Task: estimate the RPBE//rev-vdW-DF2 result for the elementary step Mo(C2H5)I3* + * → MoI3* + C2H5* on Mo(110) (remark: the barrier may be too low, as DFT didn't follow the whole path).
Answer: activation barrier from the adsorbed reactant 0.45 eV

Q: What does optB88-vdW//rev-vdW-DF2 give for the elementary step Al(CH3CH(CH3)O)Cl2* → Cl* + Al(CH3CH(CH3)O)Cl* on the Al termination of Al3Ti(110) (remark: the same calculation in rev-vdW-DF2 missed its lab check; the top lies below the separated reactants or products)?
A: The activation barrier from the adsorbed reactant is 0.28 eV and the energy of the transition state relative to the gas-phase reactant is -2.44 eV.

Q: What does rev-vdW-DF2 give for the H-loss step CH3CH2CH2CH* → CH3CH2CH2C* + H* on the ScSi(010) slab (Sc/Si-terminated, bulk cell edges c < a < b) (remark: this method missed its lab check; the program warned about an electronic state)?
A: The activation barrier from the adsorbed reactant is 0.85 eV.

Task: estimate the r²SCAN+rVV10//rev-vdW-DF2 result for the reaction CH3OH* → CH2OH* + H* on Si-terminated NbSi2(10-12) (remark: the same calculation in rev-vdW-DF2 missed its lab check).
Answer: activation barrier from the adsorbed reactant 1.33 eV and energy of the transition state relative to the gas-phase reactant 0.64 eV

Q: What does rev-vdW-DF2 give for the reaction Ir(EtCp)(chd)* → Ir(EtCp)* + chd* on Ir(111) (chd: 1,3-cyclohexadiene) (remark: this method missed its lab check; the path may rise further; only an estimate, as no saddle converged)?
A: The activation barrier from the adsorbed reactant is 0.64 eV and the energy of the transition state relative to the gas-phase reactant is -0.65 eV.

Task: estimate the optB88-vdW//rev-vdW-DF2 result for cyclo[CH(SiH)CHCHCHCH]* → Cp(ads) + SiH* on the Si-terminated (111) surface of NiSi2 (remark: the same calculation in rev-vdW-DF2 missed its lab check).
Answer: activation barrier from the adsorbed reactant 0.45 eV

Q: What does rev-vdW-DF2 give for SiBr3Cl* dissociation into SiBr3* and Cl* on the Si-terminated C49-TiSi2(021) surface (a < c < b) (remark: this method missed its lab check)?
A: The activation barrier from the adsorbed reactant is 0.51 eV and the energy of the transition state relative to the gas-phase reactant is 0.07 eV.

Task: estimate the RPBE//rev-vdW-DF2 result for the reaction CN* → C* + N* on Hf/N-terminated HfN(100) (remark: the program warned about an electronic state; a much lower path may exist).
Answer: activation barrier from the adsorbed reactant 3.66 eV